Q: What does HSE06 give for a palladium dopant on a calcium site (Pd_Ca) in calcium difluoride (Fm-3m, no. 225) (remark: this charge state isn't settled)?
A: The Pd–F nearest-neighbour bond length for charge -1 is 2.31 Å, the palladium displacement from the lattice site in the -1 charge state is 0.00 Å, the Pd–F nearest-neighbour bond length for charge -2 is 2.49 Å, the palladium displacement from the lattice site in the -2 charge state is 0.76 Å, the Pd–F nearest-neighbour bond length for charge -3 is 2.56 Å and the palladium displacement from the lattice site in the -3 charge state is 1.18 Å.